Simulation summary

PBEsol+D3(BJ) run on AlF5KRb (Pmmm), neutral Rb_i, relative to the pure elements, supercell of 32 atoms (remark: doubtful: it includes the strain energy of another functional's geometry) finished: formation enthalpy = 0.85 eV
HSE06 run on CaHfMg14 (P4/mmm), neutral V_Mg (site 5 of 5), relative to the pure elements, supercell of 32 atoms (remark: doubtful: it includes the strain energy of another functional's geometry) finished: formation enthalpy = 1.02 eV
SevenNet-0 (machine-learned potential) run on GaMg6Zn (Amm2), neutral V_Mg (site 2 of 4), relative to the pure elements, supercell of 32 atoms finished: formation enthalpy = 0.43 eV
AM05 run on Al2S5SeZn3 (R3), neutral Al_Zn, relative to the pure elements, supercell of 33 atoms (remark: doubtful: it includes the strain energy of another functional's geometry) finished: formation enthalpy = 1.25 eV
r2SCAN+SOC run on C4NbTaTi2 (Pmmm), neutral V_C (next to 2 Nb, 2 Ta and 2 Ti), relative to the pure elements, supercell of 32 atoms (remark: doubtful: it includes the strain energy of another functional's geometry) finished: formation enthalpy = 0.90 eV
BEEF-vdW run on Mg5Ni3O8 (R-3m), neutral O vacancy (next to 4 Mg and 2 Ni), 32-atom cell, from the pure elements (remark: doubtful: it includes the strain energy of another functional's geometry) finished: formation enthalpy = 4.94 eV
r2SCAN+SOC run on AlMo3N6W2 (P3m1), neutral W_Al, relative to the pure elements, supercell of 48 atoms finished: formation enthalpy = 2.70 eV
r2SCAN run on Ag7Au2InSn2 (Amm2), neutral V_Sn (next to 6 Ag, 2 In and 4 Sn), relative to the pure elements, supercell of 36 atoms (remark: doubtful) finished: formation enthalpy = -0.99 eV
r2SCAN+rVV10 run on Al6GaSb7 (R3m), neutral Ga_Sb (site 2 of 7), relative to the pure elements, supercell of 42 atoms (remark: doubtful) finished: formation enthalpy = 2.18 eV
optPBE-vdW run on Ba3Ga2In3 (P6_3/mmc), neutral V_Ba (14-fold site), relative to the pure elements, supercell of 32 atoms (remark: doubtful: it includes the strain energy of another functional's geometry) finished: formation enthalpy = 1.92 eV
r2SCAN run on MgRu2Ta (Fm-3m), neutral Mg_Ru, relative to the pure elements, supercell of 32 atoms finished: formation enthalpy = 1.06 eV
PBEsol run on BaH4O3 (Pmc2_1), neutral V_H (site 3 of 3), relative to the pure elements, supercell of 32 atoms finished: formation enthalpy = 3.13 eV